Simulation summary

[r2SCAN with HSE06 band edges] zinc-blende SiC, In(C) defect (remark: a charge may not be stable; this method missed its lab check): most positive stable charge = 4 e, minimum stable charge q_min = -1 e
[DD-RSH-CAM] YAG (Y₃Al₅O₁₂) [Ia3̄d, #230], Clᵢ defect (remark: a lower state may be missing; a further charge may be stable; this method missed its lab check): most positive stable charge = 3 e
[DD-RSH-CAM] 1T-HfS₂, Cᵢ defect (remark: a lower state may be missing; a further charge may be stable; this method missed its lab check): most positive stable charge = 4 e, minimum stable charge q_min = -2 e
[r2SCAN+rVV10 with HSE06 band edges] gamma-InSe [R3m], interstitial W (remark: a lower state may be missing; a further charge may be stable): most positive stable charge = 3 e, minimum stable charge q_min = 0.00 e
[HSE06] monoclinic HfO₂ [P2₁/c, #14], Kᵢ defect (remark: the carriers may be the host's own; a lower state may be missing; a further charge may be stable; this method missed its lab check): most positive stable charge = 1 e, minimum stable charge q_min = 0.00 e
[DD-RSH-CAM] ScAl₇N₈ [Cm, #8], Coᵢ defect, atomically ordered alloy (remark: a lower state may be missing; a charge may not be stable; this method missed its lab check): most positive stable charge = 3 e
[DD-RSH-CAM] ZrSiO₄ [I4₁/amd, #141], Liᵢ defect (remark: a lower state may be missing; a further charge may be stable; this method missed its lab check): most positive stable charge = 1 e, minimum stable charge q_min = 0.00 e
[DD-RSH-CAM] cristobalite-like GeSe2 [I-42d], Sn on Ge's site: most positive stable charge = 0.00 e, minimum stable charge q_min = -2 e
[DD-RSH-CAM] 2H-WS₂, Be(W) defect: most positive stable charge = 0.00 e
[HSE06] sinoite (Si₂ON₂), Cu(Si) defect (remark: this method missed its lab check): most positive stable charge = 1 e, minimum stable charge q_min = -3 e
[r2SCAN with HSE06 band edges] CuAu-ordered GaAlAs₂, Sb(Ga) defect, atomically ordered alloy: most positive stable charge = 2 e, minimum stable charge q_min = 0.00 e
[r2SCAN+rVV10 with HSE06 band edges] h-BN, Ta(B) defect: most positive stable charge = 2 e